Calculated properties

* CoPt5 (space group P-62m), (10-10) surface, 12.3 Å film: HISS vacuum work function 4.94 eV
* Sn3AsTe2 (space group I4/mmm), (110) surface, 6.1 Å film: DFT (PBEsol) vacuum work function 4.38 eV
* Mg2ScSn3 (space group Cmmm), (100) surface, 4.5 Å film: r2SCAN+D3(BJ)-ATM vacuum work function 3.81 eV
* Ag2ZnIn (space group I4/mmm), (100) surface, 8.3 Å film: HSE06 hybrid DFT vacuum work function 4.22 eV
* Rh3Zn2Al (space group Cmmm), (010) surface, 18.9 Å film: DFT (PBEsol) vacuum work function 4.90 eV
* TaCuZn2 (space group P4/mmm), (110) surface, 7.9 Å film: r2SCAN meta-GGA vacuum work function 4.36 eV
* Mo2Ta5, (0001)-oriented film, approximately 13 Å thick, {111} in cubic notation, with tungsten replacing the outermost tantalum: vdW-DF-C09 vacuum work function 3.83 eV
* AlIrZrMg (110) (space group F-43m), 6.8 Å thick film: vdW-DF-cx vacuum work function 3.31 eV
* ZrHf3C2N2 (11-20) (space group R3m), 6.5 Å thick film: DFT (PBEsol) vacuum work function 3.44 eV
* Rh2SrSiGe (110) (space group P4/nmm), 8.5 Å thick film: r2SCAN meta-GGA vacuum work function 3.66 eV
* Cu2SiTe3 (010) (space group Cc), 18.7 Å thick film: DFT (PBEsol) (remark: doubtful) vacuum work function 4.79 eV
* PdY2Ge2 (100) (space group P4/mbm), 10.1 Å thick film: HSE06 hybrid DFT vacuum work function 3.18 eV
* Mo4V (010) (space group C2/m), 8.7 Å thick film: DFT (PBEsol) vacuum work function 4.67 eV
* MgAg2Zn (space group Fm-3m), (110) surface, 11.3 Å film: HSE06 hybrid DFT vacuum work function 4.28 eV
* ReWTaS6, As_S center (next to 1 Re and 2 W) in a sheet, sublattice concentration 1/30: r2SCAN meta-GGA vacuum work function 5.79 eV
* TiZnBi, (001) film, about 14 Å thick ({001} on the underlying tetragonal axes), with Sb for the outermost Bi: SOGGA vacuum work function 4.36 eV
* NbHf4C2N3 (110) (space group I4mm), 4.5 Å thick film: DFT (PBEsol) vacuum work function 3.09 eV
* ZnAgAu2 (110) (space group P4/mmm), 6.3 Å thick film: r2SCAN+D3(BJ) vacuum work function 4.61 eV
* IrWHf2O8 (100) (space group Cmm2), 10.2 Å thick film: r2SCAN-L vacuum work function 5.12 eV
* Ga3NbTi4 (101) (space group I4/mcm), 9.0 Å thick film: r2SCAN meta-GGA (remark: doubtful) vacuum work function 3.99 eV
* Ga2Au3Y (100) (space group C2/m), 7.6 Å thick film: HSE06 hybrid DFT vacuum work function 4.46 eV
* GaCu3Ca2 (10-10) (space group P63/mmc), 9.2 Å thick film: HISS vacuum work function 2.43 eV
* Rh2Ca2Sb (100) (space group C2/c), 14.4 Å thick film: DFT (PBEsol) vacuum work function 3.36 eV
* PtCa2As2, (001)-oriented film, ~10 Å thick, indexed on the ordered crystal's axes, outermost As replaced by P: SG4 vacuum work function 3.95 eV